DFT results

1. β-Si3N4(0001) with 6.0 NH2 and 6.0 NH per nm², etch step (*N)2SiF2 + HF(g) + H2O(g) → (*N)SiF3 + *NH + H2O(g) (HF breaking the Si-N back bond, with H2O as the proton's relay; once the site has reacted with 1 HF; the site also has a dative bond to *NH2), 1.50 nm² cell: transition-state theory on ωB97M-V//r²SCAN+rVV10 (remark: r2SCAN+rVV10 missed its lab check on barriers; a higher saddle may lie on the way; a lower path may exist) log10 of the rate constant of crossing the barrier in s⁻¹ (from the adsorbed state, 25 °C) -7.8, log10 of the rate constant of crossing the barrier in s⁻¹ (from the adsorbed state, 250 °C) 1.1, log10 of the rate constant of crossing the barrier in s⁻¹ (from the adsorbed state, 600 °C) 5.8